Simulation summary

W2S3Se (space group Cm), sheet, 1 layer
functional: HSE06@PBE
remark: doubtful
electron affinity: 3.6 eV

PtSn$_{2}$ZrSe$_{8}$ (space group C2), free-standing 2D crystal, layer number N = 1
functional: r2SCAN
electron affinity: 5.1 eV

Zn$_{10}$Cu$_{2}$Mg (space group P-1), neutral Zn vacancy defect (14-fold site), vs. pure elements, 26 atoms/cell
functional: r2SCAN+D3(BJ)
remark: doubtful: it includes the strain energy of another functional's geometry
defect formation energy: 0.6 eV

Ru$_{2}$CaP$_{2}$ (space group I4/mmm), neutral interstitial C, vs. pure elements, 25 atoms/cell
functional: PET-OMAD-S (machine-learned potential)
defect formation energy: 2.0 eV

Cd$_{6}$S$_{5}$Se (space group P2/m), substitutional P on the S site (site 3 of 3), 1 in every 10 substituted
functional: r2SCAN
substitution energy: 2.3 eV

BiCaBS$_{4}$ (space group C2/m), free-standing 2D crystal, N = 2 layers
functional: TASK
theoretical band gap: 3.1 eV

Sn$_{5}$Te$_{7}$ (space group P-3m1)
functional: MS1
density of states within about 0.4 eV of the Fermi level: 0.497 states/eV per atom

ZnRh$_{4}$Sc$_{3}$ (space group R-3m), substitutional Lu on the Sc site (14-fold site), 1 in every 12 substituted
functional: PBEsol
remark: doubtful: the k-mesh, or the interpolation on it, may be too coarse
density of states within about 0.4 eV of the Fermi level: 0.319 states/eV per atom

Sr3Cr2O8 (space group C2), neutral Sr vacancy (8-fold site), 26-atom cell
functional: PBEsol
density of states within about 0.4 eV of the Fermi level: 0.365 states/eV per atom
spin polarisation near the Fermi level: 59.32 %
net spin moment of the cell: 1.999 μB
largest spin moment on one atom: 0.698 μB

Ag$_{4}$Mg$_{2}$Sr (space group I4/mmm)
functional: PET-OMAD-S (machine-learned potential)
elastic constant C44: 20.47 GPa
Poisson's ratio (Hill average): 0.306
longitudinal speed of sound in a polycrystal: 3.674 km/s
transverse speed of sound in a polycrystal: 1.944 km/s
elastic Debye temperature: 236.0 K

(11-20) scandium monosulfide surface (space group P6$_{3}$/mmc), 9.0-Å-thick slab
functional: BEEF-vdW
density of states within about 0.4 eV of the Fermi level: 0.708 states/eV per atom

In$_{3}$Rh$_{3}$Nb$_{3}$LiNa$_{2}$ (space group Imm2)
functional: TM
remark: doubtful
hole mass (harmonic mean over directions): 0.368 m_e

PtCoFe (space group I4mm)
functional: PBEsol
remark: without LO-TO splitting
top optical phonon: 246 cm⁻¹

GaPd$_{2}$La (space group R-3m), substitutional In on the Ga site, 1 in every 8 substituted
functional: BEEF-vdW
density of states within about 0.4 eV of the Fermi level: 0.590 states/eV per atom

CdHgTe2 (space group P3m1)
functional: HSE03
theoretical band gap: 0.4 eV

PtRu$_{5}$ (space group P-62m)
functional: WC
density of states within about 0.4 eV of the Fermi level: 0.938 states/eV per atom

BiBa$_{4}$Se$_{2}$ (space group I4$_{1}$/amd), substitutional P on the Se site, 1 in every 8 substituted
functional: vdW-DF2
remark: doubtful: it includes the strain energy of another functional's geometry
substitution energy: 0.9 eV

(100) IrRu$_{3}$ surface (space group Imm2), 5.4-Å-thick slab
functional: LDA
remark: doubtful: it includes the strain energy of another functional's geometry
surface energy: 4.2 J/m²

La8Ga2Si (space group P-1), neutral La vacancy (next to 1 Ga, 3 La and 2 Si), 33-atom cell, from the pure elements
functional: LDA
remark: doubtful: it includes the strain energy of another functional's geometry
defect formation energy: 1.0 eV

(110) Nb$_{4}$Ta$_{3}$ surface (space group I4/mmm), 4.6-Å-thick slab
functional: PBEsol
work function: 4.6 eV

Zn$_{3}$Hf$_{3}$N (space group Fd-3m), substitutional Y on the Hf site, 1 in every 12 substituted
functional: HISS
remark: doubtful: the average over energy may be far from the value at the Fermi level itself, and can even change the other way
density of states within about 0.4 eV of the Fermi level: 0.455 states/eV per atom

Hf$_{3}$La$_{2}$O$_{9}$ (space group I23), neutral Hf vacancy defect, vs. pure elements, 28 atoms/cell
functional: r2SCAN
defect formation energy: 15.5 eV

NiCoSc$_{4}$Mg$_{4}$ (space group Cmmm)
functional: PBEsol
net moment: 0.0 μB per atom

AlCu$_{2}$Co (space group R3m)
functional: PET-OMat-S (machine-learned potential)
elastic constant C44: 52.26 GPa
Poisson's ratio (Hill average): 0.334
longitudinal speed of sound in a polycrystal: 5.298 km/s
transverse speed of sound in a polycrystal: 2.646 km/s
elastic Debye temperature: 383.4 K

Zr2S3Se (space group Pmn21), sheet, 1 layer
functional: HSE06+D3
cleavage energy: 0.2 J/m²

CoPdNi5 (space group R3m), (11-20) surface, 3.8 Å film
functional: r2SCAN
surface energy: 2.2 J/m²

(001) Au$_{5}$Pd$_{4}$Sc surface (space group P-1), 12.1-Å-thick slab
functional: HSE06
theoretical band gap: 0.0 eV

chalcopyrite zinc tin antimonide, substitutional Pb on the Zn site, 1 in every 10 substituted
functional: LDA
remark: doubtful: it includes the strain energy of another functional's geometry
substitution energy: 1.1 eV

(001) chromium antimony trisulfide surface (space group Pnma), 12.5-Å-thick slab
functional: PBEsol
net moment: 0.6 μB per atom

ordered LaPd$_{2}$Ga$_{1.5}$Al$_{0.5}$ (space group P-4m2), neutral Ga vacancy defect (4-fold site), vs. pure elements, 30 atoms/cell
functional: optB88-vdW
remark: doubtful: it includes the strain energy of another functional's geometry
defect formation energy: 1.5 eV

Sn$_{2}$TaSSe$_{5}$ (space group P3m1), substitutional Pb on the Sn site (next to 6 Se), 1 in every 8 substituted
functional: optB88-vdW
density of states within about 0.4 eV of the Fermi level: 0.272 states/eV per atom

H$_{3}$CdSI$_{3}$ (space group P1)
functional: HSE06+D3
theoretical smallest direct gap: 3.270 eV